{"formula": "Sc3RuRh2Ga3", "sg": "P-62m", "xc": "PBEsol", "volume [Å^3/atom]": 16.1}
{"formula": "baddeleyite-type TaNO", "case": "Se atom occupying a Ta lattice site (Se_Ta), on 1 of 8 sublattice sites", "xc": "r²SCAN-L", "computed widest gap in the density of states around E_F [eV]": 1.344, "computed energy gap between occupied and unoccupied states [eV]": 0.312, "measured": "undoped TaNO (P21/c): band gap 2.5 eV (approximate value)"}
{"formula": "CaY2HfP4", "sg": "P2/m", "case": "neutral Y vacancy (V_Y) (site 2 of 2), 32 atoms per supercell", "xc": "MVS", "density of electronic states g(E) within roughly 0.4 eV on either side of the Fermi level [states/eV per atom]": 0.330}
{"formula": "Ba5LaO6", "sg": "C2/m", "case": "neutral Ba vacancy (V_Ba) (site 3 of 3), 36 atoms per supercell", "xc": "v2-sregTM", "density of electronic states g(E) within roughly 0.4 eV on either side of the Fermi level [states/eV per atom]": 0.118}
{"formula": "Mg6SiO8", "sg": "Fm-3m", "case": "neutral Mg vacancy (V_Mg), 60-atom simulation cell, with respect to the elemental phases", "xc": "PBEsol", "formation enthalpy [eV]": 8.62}
{"formula": "As2SSe2", "sg": "C2/m", "case": "Cl atom occupying a Se lattice site (Cl_Se) (3-fold site), on 1 of 12 sublattice sites", "xc": "rVV10", "remark": "doubtful: the moment doesn't fit the electron count, so bands are partly filled on this k-mesh", "M_tot per cell [μB]": 0.647, "largest atomic spin magnetic moment [μB]": 0.111}
{"formula": "Au5Ag6Zn", "sg": "Immm", "case": "(001) surface, 6.0 Å film", "xc": "r²SCAN", "surface energy γ [J m-2]": 1.03}
{"formula": "Mo3Rh5", "sg": "Amm2", "xc": "HSE06", "density of electronic states g(E) within roughly 0.4 eV on either side of the Fermi level [states/eV per atom]": 0.547}
{"formula": "Zn2MnPN4", "sg": "Fmm2", "case": "In atom occupying a Zn lattice site (In_Zn), on 1 of 8 sublattice sites", "xc": "PBEsol+DMFT", "maximum PM-phase persistent d-shell moment [μB]": 4.347, "maximum instantaneous local moment of a d shell [μB]": 4.423}
{"formula": "Ag2Cu3", "sg": "R-3m", "case": "(10-11) surface, 9.4 Å film", "xc": "HSE06", "WF [eV]": 4.19}
{"formula": "Y3Ag3Ga8", "sg": "C2/m", "case": "Sc atom occupying an Y lattice site (Sc_Y) (17-fold site), on 1 of 6 sublattice sites", "xc": "LDA", "density of electronic states g(E) within roughly 0.4 eV on either side of the Fermi level [states/eV per atom]": 0.309}
{"formula": "La3PSe2", "sg": "Immm", "xc": "LDA", "remark": "doubtful: it includes the strain energy of another functional's geometry", "E_f [eV atom⁻¹]": -1.92}